Computed values

* bulk AlAs (F-43m) in which 3.12% of the arsenic sites are occupied by germanium (impurity density 6.8×10²⁰ cm⁻³), neutral dopants in a periodic supercell, undoped r2SCAN lattice parameters, without SOC: HSE06 on r2SCAN geometries (remark: not checked against measurements; unreliable, as the coarse k-mesh may polarize the carriers falsely) spin splitting of the valence band edge (minority minus majority) 0.157 eV, spin splitting of the conduction band edge (minority minus majority) 0.003 eV
* GaN (P63mc) with Zr on 6.25% of the Ga sites (2.7×10²¹ cm⁻³), periodic array of neutral dopants, at the undoped r2SCAN lattice, no spin-orbit coupling: HSE06 on r2SCAN geometries (remark: not checked against measurements; unreliable, as the coarse k-mesh may polarize the carriers falsely; dopant states pin the Fermi level, so the carrier count is an estimate) spin splitting of the valence band edge (minority minus majority) 0.012 eV, spin splitting of the conduction band edge (minority minus majority) 0.095 eV
* AlSb (F-43m) with Ge on 6.25% of the Al sites (1.1×10²¹ cm⁻³), periodic array of neutral dopants, at the undoped r2SCAN+rVV10 lattice, no spin-orbit coupling: HSE06 on r2SCAN geometries (remark: not checked against measurements; unreliable, as the coarse k-mesh may polarize the carriers falsely; its carriers are neither clearly free nor bound) spin splitting of the valence band edge (minority minus majority) 0.013 eV